DFT results

According to r2SCAN ΔSCF, an O atom (neighbours In at 2.08 Å (which has 6 O), In at 2.11 Å (6 O), In at 2.13 Å (5 O); 2.84 Å from the defect) at an O vacancy holding one H (charge -1; as H on metal; the missing O was bonded to 2 In and 1 Ga; nearest metals In at 1.9 Å, In at 2.0 Å, Ga at 2.8 Å, In at 3.4 Å and In at 3.4 Å) in amorphous indium-gallium oxide (2:1 In:Ga) (remark: not checked against measurements; a learned potential made the glass; it may ionize in a larger cell; metals trap two of the electrons, and in HSE06 such forms are almost never as stable as charge +1; includes a lasting rearrangement of the glass; without the cell's charged background, about 0.2 eV higher per unit of positive charge) has an O 1s core-level binding energy shift relative to the O average in the defect-free film of -0.67 eV.

According to r2SCAN ΔSCF on HSE06 geometries, an O atom (bonded to 1 H at 1.05 Å, 2 Hf at 2.15 Å and 1 In at 2.26 Å; bonded to the added H; 1.7 Å into the amorphous HfO2 from the interface) at Al on In's site with added H (charge +1; 1.0 Å into the amorphous HfO2 from the interface) in a stack of a-HfO₂/a-In₂O₃ stack (remark: atoms' shifts narrowly missed their lab check; one small model of the interface) has a XPS binding-energy shift of O 1s from the same atom's defect-free value of 1.67 eV.

According to HSE06 ΔSCF on r2SCAN geometries, an O atom (of a hydroxyl; neighbours Ga at 1.88 Å (which has 4 O), Zn at 2.02 Å (4 O); H at 0.980 Å; 0.98 Å from the defect) at interstitial H (charge +1; as a hydroxyl; nearest metals Ga at 2.4 Å, Zn at 2.4 Å, Ga at 2.6 Å, Ga at 3.1 Å and Ga at 3.3 Å) in amorphous gallium-zinc oxide (2:1 Ga:Zn) (remark: a learned potential made the glass; without the cell's charged background, about 0.2 eV higher per unit of positive charge) has an O 1s core-level binding energy shift relative to the O average in the defect-free film of 1.60 eV.

At the r2SCAN ΔSCF level, a random atom in a-InGaZnO (In:Ga:Zn = 1:1:4) (defect-free) (remark: not checked against measurements; a learned potential made the glass) shows a XPS binding-energy shift of O 1s from the oxygen average in the defect-free film (highest value among 48 sites) of 0.82 eV, an intersite spread in the chemical shift of the O 1s photoelectron binding energy (1σ, 48 sites) of 0.33 eV, a ΔBE(O 1s) vs. the defect-free film's O mean, avg. of the 3 sites bonded to 2 Ga + 1 Zn of 0.47 eV, a ΔBE(O 1s) vs. the defect-free film's O mean, avg. of the 11 sites bonded to 1 Ga + 2 Zn of -0.09 eV and a ΔBE(O 1s) vs. the defect-free film's O mean, avg. of the 3 sites bonded to 2 In + 2 Zn of -0.21 eV.

According to HSE06 ΔSCF on r2SCAN+rVV10 geometries, an O atom (bonded to C, and to Hf of the surface; accepting an H bond from O) of intact adsorbed acetylacetone (enol) on (-111) face of monoclinic-phase HfO₂ hydroxylated to 2.3 terminal and 2.3 bridging OH nm⁻² with 2.3 coadsorbed H₂O nm⁻² (coverage 0.76 per nm²) (remark: not checked against measurements; at best metastable, as a reacted form is lower) has a core-level shift (CLS) of O 1s with respect to O bound to C in the free acetylacetone molecule of 0.21 eV.

According to r2SCAN ΔSCF on r2SCAN+rVV10 geometries, a surface O atom (bonded to 5 La; 3.3 Å below the adsorbate-free surface's top heavy atom) beside the adsorbed product of the step O-Zr(NEtMe)3* + H2O → O-Zr(NEtMe)2(OH)* + HNEtMe (earlier: Zr(NEtMe)4 binds at O-H and loses NEtMe as HNEtMe) on hydroxylated hexagonal La₂O₃(0001) with a surface OH concentration of 10.0 × 10¹⁴ cm⁻² (coverage 0.83 per nm²) (remark: its lab check passed, but had no case like this; one of several forms of this termination; the surface is metastable, as it has a lower form; the substrate's O line converged slowly; the product may have lower forms; a little less sure, as it converged slowly) has an O 1s chemical shift referenced to the substrate's own O 1s line of -0.43 eV and a final-state (screening) contribution to the O 1s binding energy shift from the substrate line of -0.15 eV.

At the r2SCAN ΔSCF level, an O atom (neighbours Ga at 1.87 Å (which has 4 O), Zn at 2.00 Å (4 O), In at 2.04 Å (4 O); 2.48 Å from the defect) at an O vacancy (charge +2; the missing O was bonded to 1 In, 1 Ga and 1 Zn; nearest metals In at 2.2 Å, Ga at 2.3 Å, Zn at 2.4 Å, Zn at 3.2 Å and Zn at 3.3 Å) in amorphous In-Ga-Zn oxide (In:Ga:Zn = 1:1:2) (remark: not checked against measurements; a learned potential made the glass; without the cell's charged background, about 0.2 eV higher per unit of positive charge) shows an O 1s core-level binding energy shift relative to the O average in the defect-free film of 0.38 eV.

According to HSE06 ΔSCF on r2SCAN geometries, an O atom (neighbours Zn at 1.94 Å (which has 4 O), Zn at 1.95 Å (5 O), Zn at 1.96 Å (4 O), Zn at 2.02 Å (4 O)) in a-InGaZnO (In:Ga:Zn = 2:1:2) (defect-free, quenched sample 5) (remark: not checked against measurements; a learned potential made the glass) has an O 1s core-level binding energy shift relative to the O average in the defect-free film of 0.21 eV.